Computed values

Crystal & Space group & Case & Theory & Remark & Unstable stacking fault energy (relaxed only along the normal) [mJ/m²] \\
\hline
CoSn & P6/mmm & slip by 1/3[2-1-10] on (01-10), between atomic planes 1.51 Å apart & LDA on r2SCAN geometries & not checked against measurements & 1454 \\